Computed values

Within r²SCAN+rVV10, Rb4PdAs2S8 [P-1] is found to have a nearest neighbours (As–S) of 2.13 Å, a nearest neighbours (Pd–S) of 2.35 Å and a nearest neighbours (Rb–S) of 3.25 Å.
Within r²SCAN, SrCrNiP2 [I-4m2] is found to have a nearest neighbours (Cr–P) of 2.30 Å, a nearest neighbours (Ni–P) of 2.30 Å and a nearest neighbours (Sr–P) of 3.22 Å.
cubic Cs2HfAt6 [Fm-3m] was studied in r²SCAN+rVV10, where its nearest neighbours (Hf–At) equals 2.94 Å and its nearest neighbours (Cs–At) equals 4.20 Å.
orthorhombic Cs5BiF2 [Cmcm] was studied in r²SCAN+rVV10, where its nearest neighbours (Cs–F) equals 2.88 Å and its nearest neighbours (Cs–Bi) equals 3.78 Å.
Within r²SCAN, tetragonal K2TaO3F [I4mm] is found to have a nearest neighbours (Ta–O) of 1.83 Å, a nearest neighbours (Ta–F) of 2.23 Å and a nearest neighbours (K–F) of 2.62 Å.
monoclinic C8H16N4O5 [P21] was studied in r²SCAN+rVV10, where its nearest neighbours (H–O) equals 0.98 Å, its nearest neighbours (H–N) equals 1.02 Å, its nearest neighbours (C–H) equals 1.08 Å, its nearest neighbours (C–O) equals 1.23 Å, its nearest neighbours (C–N) equals 1.32 Å and its nearest neighbours (C–C) equals 1.37 Å.
Within r²SCAN+U, monoclinic Cu3(PO4)2·H2O [C2/c] is found to have a nearest neighbours (H–O) of 1.00 Å, a nearest neighbours (P–O) of 1.50 Å and a nearest neighbours (Cu–O) of 1.90 Å.
Within r²SCAN, Bi12O16(PO4) [I23] is found to have a nearest neighbours (P–O) of 1.55 Å and a nearest neighbours (Bi–O) of 2.11 Å.
C6H5N3O2 [P212121] was studied in r²SCAN+rVV10, where its nearest neighbours (C–H) equals 1.07 Å, its nearest neighbours (O–N) equals 1.26 Å and its nearest neighbours (C–N) equals 1.35 Å.
Within r²SCAN, monoclinic SrLa2WO7 [P21/c] is found to have a nearest neighbours (W–O) of 1.89 Å, a nearest neighbours (La–O) of 2.34 Å and a nearest neighbours (Sr–O) of 2.50 Å.
La12Cu5Ga [Immm] was studied in r²SCAN, where its nearest neighbours (Cu–Cu) equals 2.52 Å, its nearest neighbours (La–Cu) equals 2.93 Å and its nearest neighbours (La–Ga) equals 3.28 Å.
Sc5Fe2Ag [I4/mcm] was studied in r²SCAN, where its nearest neighbours (Fe–Fe) equals 2.44 Å, its nearest neighbours (Sc–Fe) equals 2.69 Å and its nearest neighbours (Sc–Ag) equals 3.03 Å.